Computed values

1. a-InGaZnO (In:Ga:Zn = 2:2:1), Ga atom (bonded to 5 O; 3.34 Å from the defect) at interstitial H (charge -1; as H on metal; nearest metals In at 1.8 Å, In at 2.1 Å, Ga at 3.3 Å, Zn at 3.4 Å and In at 3.6 Å): r²SCAN (remark: such values missed their lab check; a learned potential made the glass; usually not the lowest form at this charge) ⁷¹Ga C_Q -15.9 MHz, quadrupolar asymmetry 0.40
2. amorphous SiO2 with 4.1 OH per nm², reaction CH3O3S* + H* → MeSO3H at a full inhibitor layer of methanesulfonic acid (bound by MeSO3H + OH* → CH3SO3* + H2O; 3.4 per nm²), 1.45 nm² cell: transition-state theory on rev-vdW-DF2//r2SCAN+rVV10 (remark: r2SCAN+rVV10 missed its lab check on layers' densities and losses; one patch of a glass that a learned potential made; the products lie above the transition state; the slab has a lower form) Arrhenius parameter E_a for the forward rate constant at 250 °C 0.88 eV, common logarithm of the forward-reaction rate coefficient in s⁻¹ at 250 °C 3.6
3. Pt(CH3)2(CO)(ads) → Pt(CH3)2(ads) + CO(ads) on PtSi(011) with Si termination, axes b < a < c: harmonic transition-state theory on RPBE//rev-vdW-DF2 log10 of the forward rate constant in s⁻¹ at 200 °C 9.1, log10 of the forward rate constant in s⁻¹ at 300 °C 9.7, log10 of the forward rate constant in s⁻¹ at 400 °C 10.2
4. bare Ru(0001), HfCl4 adsorbed on a full inhibitor layer of 1-hexyne (bound by BuCCH → C6H9* + ½ H2; 6.3 per nm²), 1.57 nm² cell: optB88-vdW//r2SCAN+rVV10 (remark: not checked against measurements) energy of molecular adsorption, with negative values meaning bound -0.46 eV